[ωB97M-V//r2SCAN+rVV10 with a CCSD(T) cluster correction] α-cristobalite SiO2(101) surface with a single-silanol density of 4.9 nm⁻², reaction O-Sb(NMe2)2* + H2O + H2O → O-Sb(NMe2)(OH)* + HNMe2 + H2O (co-reactant's ligand exchange; following O-H* + Sb(NMe2)3 → O-Sb(NMe2)2* + HNMe2; the grafted Sb is bonded to one O of the surface), surface cell area 1.63 nm² (remark: r2SCAN+rVV10 missed its lab check on barriers): activation barrier relative to the adsorbed state = 0.63 eV, E_TS − E(separated reactants) = -0.43 eV, ΔE‡_rev (adsorbed products) = 0.58 eV, overall energy barrier including desorption (largest rise from any state to a later one) = 0.96 eV
[PBEsol on r2SCAN geometries] RuAl (Pm-3m), Au migration by the vacancy mechanism, starting from Au on Al's site and a vacancy of Al, whose lowest pair has Au moved to Ru's site (remark: not checked against measurements; a structure wasn't relaxed in its final electronic state; the lowest pair isn't fully relaxed; a lower, disordered structure isn't counted; an upper bound; activation energies built on it missed their lab check): E_m (3D) = 3.57 eV, energy of the highest solute–vacancy exchange transition state above the lowest-energy solute–vacancy pair = 1.25 eV
[r2SCAN+rVV10//rev-vdW-DF2] SiH3SiH2 adsorbed on the (10-15) surface of Ru precovered with 2.4 Me-amd per nm², 1.69 nm² cell, Me-amd: N,N'-dimethylacetamidinate (remark: the same calculation in rev-vdW-DF2 missed its lab check on clean surfaces; an adsorbate has partly split; an adsorbed state may be short-lived): formation energy relative to SiH4(g) and H2(g) = -4.47 eV
[HSE06 on r2SCAN+rVV10 geometries] polar o-phase HfO2 (Pca21, No. 29) with anion-site fractions of 3.12% N and 3.12% F, unstressed, Hf32O60N2F2 simulation cell, polarization switching of 32 f.u. along the lowest unconstrained path identified: computed electronic band gap (at the transition state) = 5.54 eV